r²SCAN gives Cd_C in hafnium monocarbide (HfC) [Fm-3m, No. 225] (remark: not checked against measurements) a solution energy (against bulk Cd and diamond) of 6.15 eV. r²SCAN on r²SCAN+rVV10 geometries gives a surface Ge atom (bonded to 2 H and 2 Ge; 0.1 Å above the adsorbate-free surface's top heavy atom) beside reacted tBuOH (split into C4H9O (on Si) and H (on Ge)) on Si0.5Ge0.5(100)-(2×1), with one H on each dimer atom (coverage 0.82 per nm²) (remark: one random arrangement of the alloy; other products may be lower) a Bader charge of Ge (ground state) of 0.60 e and a Bader charge of Ge (with the core hole, counting its charge) of 0.39 e. HSE06-D3(BJ)//r²SCAN+rVV10 gives the etch step (*Si)SiF3 + Cl(g) → *Si• + SiClF3(g) (Cl• breaking the last Si-Si back bond; once the site has reacted with 2 F2) on Si(110), with one F on each top Si atom (1.25 nm² cell) (remark: not checked against measurements) a desorption energy of the gaseous product of 0.29 eV. B3LYP-D4/C-PCM with 12 explicit outer waters predicts that [CoBr(H2O)5]²⁺ in aqueous solution (octahedral, singlet) (remark: a species may have a lower form) has a mean bond length from Co to Br of 2.418 Å, a mean bond length from Co to water of 1.933 Å, a number of hydrogen bonds donated to the outer waters of 10 and a number of hydrogen bonds accepted from the outer waters of 1. GGA-PBEsol predicts that a single Ni adatom on two layers of pseudomorphic Ni on Ru(0001) (remark: the added element's arrangement is assumed) has a distance to the nearest Ni atom (at the easiest hop's saddle) of 2.18 Å, a height above the clean surface's outermost atom (at the easiest hop's saddle) of 0.13 Å, a Bader charge (at the easiest hop's saddle) of -0.10 e and a magnitude of its Hirshfeld spin moment (at the easiest hop's saddle) of 0.70 μB. optB88-vdW//rev-vdW-DF2 gives the dissociation of adsorbed NiCl2 into adsorbed NiCl and adsorbed Cl on the Si-terminated (111) surface of NiSi2 precovered with 8.7 Cl per nm² (1.15 nm² cell) (remark: this method puts whole depositions too far uphill; the surface itself rearranges; the layer rearranges into a higher form than its reference, and a lower one may exist) a reaction energy (each species adsorbed separately) of -0.48 eV. r²SCAN on r²SCAN+rVV10 geometries predicts that the reaction Al-N + H2S → Al-SH + H-N of one molecule with one Al-N bond in amorphous AlN (at one 1.9 Å bond picked as typical, with the attacked Al bonded to 4 N, and the leaving N to 4 Al at angles of 112°, 116° and 121° to the bond) (remark: the same calculation in r2SCAN+rVV10 missed its lab check on reaction energies; a learned potential made the glass; other bonds change too; the search is unsure in glasses with a metal; the molecule falls apart with no barrier; the attacked bond doesn't fully break) has a reaction energy (from the free gas and the empty glass, negative if favourable) of 4.02 eV. r²SCAN gives a Zn atom (bonded to 4 O; 3.77 Å from the defect) at an O vacancy holding one H (charge +1; as H on metal; the missing O was bonded to 4 In; nearest metals In at 2.1 Å, In at 2.2 Å, In at 2.4 Å, In at 2.8 Å and Zn at 3.7 Å) in amorphous In-Zn oxide (In:Zn = 2:1) (remark: not checked against measurements; a learned potential made the glass; the structure isn't a minimum in HSE06; without the cell's charged background, about 0.2 eV higher per unit of positive charge; with the core hole its sign may differ) an initial-state Zn 1s binding-energy shift (relative to its element's mean in the defect-free film) of -0.22 eV and an initial-state Zn 1s binding-energy shift (relative to the same atom without the defect) of -0.03 eV.